Simulation summary

rhombohedral AsB5P2Sb2 (space group R3m) | DFT-r2SCAN | ρ 4.931 g cm⁻³ | average distance from each atom to its closest neighbor 2.055 Å | lattice constant a 3.457 Å | lattice parameter c 84.79 Å | mean bond length between the B site and its 4 nearest neighbours 2.120 Å
rhombohedral Al3As4In4P3 (space group R3m), at 1.5 GPa | DFT-HSE06 | theoretical smallest direct gap 1.359 eV
monoclinic C5W3Zr3 (space group Cm), biaxial ε∥ = +2%, (001) plane | DFT-PBEsol | theoretical energy gap 0.00 eV
Ag2Cr2SnS6 (space group C2/m), C2/m order with 33% unlike pairs | DFT-PBEsol (remark: doubtful: the cells may differ in a second way, such as a distortion that only some of them made, so their differences needn't come from the stated change) | average volume per atom 19.8 Å³/atom
orthorhombic In6NSb5 (space group Pmm2) | DFT-r2SCAN | E_f -0.09 eV/atom
monoclinic AgGaO4Zn2 (space group C2) | SevenNet-0 (machine-learned potential) | energy relative to the I-42m ordering 13.54 meV per atom
tetragonal MgMnSe2 (space group P-4m2), under biaxial strain of +2% in the (001) plane, other dimensions fixed | mTASK (remark: doubtful: the cells may be in different spin or electronic states, so their differences needn't come from the stated change) | highest spin magnetic moment among all atomic sites 4.602 Bohr magnetons
monoclinic CdKLiSe2 (space group C2/m) | DFT-PBEsol | me* 0.20 m_e
triclinic AlCa2CrF10 (space group P-1), at 6 GPa | OFR2 | net magnetic moment μ 0.21 μ_B/atom
monoclinic CNSn4Zr4 (space group C2/m) | DFT-PBEsol | E_f 0.21 eV/atom
rhombohedral O6SnSrTi2 (space group R3), at 4 GPa | DFT-r2SCAN | average volume per atom 13.6 Å³/atom
orthorhombic BiLa2Te2Y (space group Imm2), ε_[001] = +1.2%, uniaxial | TM | theoretical energy gap 0.00 eV